{"compound": "adsorbed Al atom on an isolated single layer of 2D arsenic in the buckled honeycomb phase", "method": "rev-vdW-DF2", "remark": "depends on the cell's size; not checked against measurements", "neutral defect formation energy referenced to fcc Al [eV]": 1.82}
{"compound": "CF at an sulfur site in freestanding monolayer 2H-WS2", "method": "rev-vdW-DF2", "remark": "a lower bound, as the guest's own compounds aren't counted; not checked against measurements", "E_f(q=0) under W-rich conditions with graphite and F2 gas as the C and F references [eV]": -0.65, "E_f(q=0) under S-rich conditions with graphite and F2 gas as the C and F references [eV]": 0.60}
{"compound": "two P-for-Se substitutions on adjacent sites of one Se plane in free-standing 2H-phase monolayer WSe2", "method": "r2SCAN+rVV10", "remark": "not checked against measurements", "formation energy when neutral (from black P and solid Se) [eV]": 2.92}
{"compound": "intralayer interstitial Fe_i in unsupported monolayer InSe", "method": "HSE06", "remark": "the same atoms are lower as another defect; a hybrid suits the metal reservoir poorly; not checked against measurements", "defect formation energy in the neutral charge state, with the Fe chemical potential set by bcc Fe [eV]": 2.11}
{"compound": "Mo-site Zr next to a S-site O in an unsupported 2H-MoS2 monolayer", "method": "rev-vdW-DF2", "remark": "a lower bound, as the guest's own compounds aren't counted; not checked against measurements", "neutral defect formation energy under Mo-rich conditions, with Zr referenced to hcp Zr and O to O2 gas [eV]": -3.49, "neutral defect formation energy under S-rich conditions, with Zr referenced to hcp Zr and O to O2 gas [eV]": -4.83}
{"compound": "Pd adatom on freestanding monolayer 1T-ZrSe2", "method": "r2SCAN+rVV10", "remark": "not checked against measurements", "neutral defect formation energy referenced to fcc Pd [eV]": 0.53}
{"compound": "Si substituting for Se in freestanding pentagonal-structured monolayer PdSe2", "method": "r2SCAN+rVV10", "remark": "a lower bound, as the guest's own compounds aren't counted; not checked against measurements", "formation energy in charge state 0, Se-rich conditions, with Si in equilibrium with diamond-structure Si [eV]": 0.65, "formation energy in charge state 0, Pd-rich conditions, with Si in equilibrium with diamond-structure Si [eV]": 0.39}
{"compound": "free-standing BiOCl monolayer with an Au adatom", "method": "HSE06", "remark": "depends on the cell's size; the same atoms are lower as another defect; not checked against measurements", "neutral defect formation energy referenced to fcc Au [eV]": 2.67}
{"compound": "an adatom of Pd on free-standing monolayer GaS", "method": "HSE06", "remark": "a hybrid suits the metal reservoir poorly; not checked against measurements", "neutral defect formation energy referenced to fcc Pd [eV]": 1.45}